{"compound": "cubic Y2O3", "space_group": "Ia-3, No. 206", "system": "Al at the Y position paired with F at the O position, charge 0, C1 symmetry, local vibrational mode: the 2nd highest of 2, mostly of atoms other than the defect's Al and F", "method": "r2SCAN", "remark": "its lab check passed, but had no case like this; may lie within the host's longitudinal optical band", "ν_harm [cm-1]": 638}